DFT results

crystal; system; theory; distance between Li and its nearest neighbor Te in the 0 charge state [Å]; Li off-site displacement, q = 0 [Å]; distance between Li and its nearest neighbor Te in the -2 charge state [Å]; Li off-site displacement, q = -2 [Å]
α-As2Te3; lithium on the arsenic site, at the 4i position with 3 Te nearest neighbours at 2.67 Å on average; DD-RSH-CAM; 2.86; 0.61; 2.69; 0.31